Calculated properties

HSEsol run on Fr2AgAlF6 [R-3m, No. 166] finished: calculated minimum direct band gap = 5.17 eV, volumetric mass density = 6.59 g/cm3, E_compound − E_competing phases = -28 meV atom⁻¹